crystal & case & method & remark & result \\
\hline
freestanding HfO$_{2}$ membrane with (111) faces and 5 cation layers, derived from the polar oIII polymorph (Pca2_1) & bulk P along [001], 1 surface oxygen per face per 45 Å² cell replaced, each by 2 fluorine atoms & r²SCAN+rVV10 & not checked against measurements & mean bond length of F bound to 1 cation (at the polarization's negative face) 1.89 Å; mean Bader charge of F bound to 1 cation (at the polarization's negative face) -0.68 e; mean bond length of F bound to 2 cations (at the polarization's negative face) 2.15 Å; mean Bader charge of F bound to 2 cations (at the polarization's negative face) -0.76 e; mean bond length of O bound to 2 cations (at the polarization's negative face) 1.98 Å; mean Bader charge of O bound to 2 cations (at the polarization's negative face) -1.25 e \\
a free-standing (-111) film of 2 cation layers cut from monoclinic (P21/c) ZrO2 & with 4 × (O replaced by 2 F) on each face per 44 Å² cell & r²SCAN+rVV10 & not checked against measurements; it may have no barrier to the lower form; only metastable & mean bond length of F bound to 1 cation (at the face with the higher vacuum level) 1.89 Å; mean Bader charge of F bound to 1 cation (at the face with the higher vacuum level) -0.65 e; mean bond length of F bound to 2 cations (at the face with the higher vacuum level) 2.15 Å; mean Bader charge of F bound to 2 cations (at the face with the higher vacuum level) -0.73 e; mean bond length of F bound to 3 cations (at the face with the higher vacuum level) 2.24 Å; mean Bader charge of F bound to 3 cations (at the face with the higher vacuum level) -0.77 e \\
freestanding Hf$_{0.5}$Zr$_{0.5}$O$_{2}$ membrane with (100) faces and 6 cation layers, derived from the polar oIII polymorph (Pca2_1) & spontaneous polarization along c, Hf/Zr/Hf/Zr plane sequence, top and bottom surfaces each with 2 HF added per 26 Å² & r²SCAN+rVV10 & not checked against measurements & mean bond length of F bound to 1 cation (at the polarization's positive face) 1.98 Å; mean Bader charge of F bound to 1 cation (at the polarization's positive face) -0.74 e; mean bond length of F bound to 2 cations (at the polarization's positive face) 2.12 Å; mean Bader charge of F bound to 2 cations (at the polarization's positive face) -0.78 e; mean bond length of O bound to 3 cations (at the polarization's positive face) 2.13 Å; mean Bader charge of O bound to 3 cations (at the polarization's positive face) -1.34 e \\